compound	symmetry	functional	volume per atom [Å³ per atom]
ordered GaAs₀.₇₅Sb₀.₂₅	#115	r²SCAN+SOC	24.2
In₂WO₆	#162	HSE12+SOC	11.7